DFT results

Within PBEsol, the band of the rock of CH3 bonded to Si (mixed with the motion of the slab's own bonds; the higher in wavenumber of 2 such; 10 modes per cell) on amorphous SiO2 with 4.1 Si-CH3 per nm² (1.5 nm² surface cell) (remark: such values missed their lab check in r2SCAN+rVV10; one small patch, and a learned potential made the glass; less sure, as it couples to atoms that were held) is found to have a harmonic wavenumber (intensity-weighted mean) of 786 cm-1.